HSE06 run on hexagonal La2O3, zirconium-vacancy pair (Zr_{La}–Vac_{O}), charge +2, spin 1/2, on the O site with 4 La at a mean 2.39 Å, about C3v symmetry, nucleus: La with 7 O at 2.35 to 2.79 Å, 3.72 Å from the atom with the most spin (remark: hardly checked against measurements for such a metal; the orbital term is left out, and may be large; the isotropic part lacks core polarization) finished: isotropic ¹³⁹La hyperfine coupling a = 37.0 MHz, axial ¹³⁹La hyperfine coupling b (A∥ = a + 2b) = 3.43 MHz
HSE06 run on zircon (ZrSiO4), lanthanum-hydrogen pair (La_{Zr}–H_{i}), charge -1, spin 1/2, about C1 symmetry, nucleus: La with 8 O at 2.31 to 2.57 Å, part of the defect, 3.74 Å from the atom with the most spin (remark: hardly checked against measurements for such a metal; this charge is never the stable one; the isotropic part lacks core polarization) finished: isotropic ¹³⁹La hyperfine coupling a = -0.62 MHz, axial ¹³⁹La hyperfine coupling b (A∥ = a + 2b) = 0.31 MHz
r2SCAN on HSE06 geometries run on ordered Hf0.5Zr0.5O2 (Pc, #7), aluminum-lanthanum pair (Al_{Zr}–La_{Hf}), polar orthorhombic phase, Hf and Zr in alternate (001) planes, charge -1, spin 1/2, about C1 symmetry, nucleus: La with 8 O at 2.32 to 2.77 Å, part of the defect, 2.49 Å from the atom with the most spin (remark: this charge is never the stable one; the isotropic part lacks core polarization) finished: isotropic ¹³⁹La hyperfine coupling a = 49.0 MHz, axial ¹³⁹La hyperfine coupling b (A∥ = a + 2b) = 19.3 MHz